Calculated properties

[LAK] ZnCdN12 (P1) (remark: doubtful: it includes the strain energy of another functional's geometry): alloy formation enthalpy from the C2 parent compounds ZnN₆ and CdN₆ = 11.52 meV atom⁻¹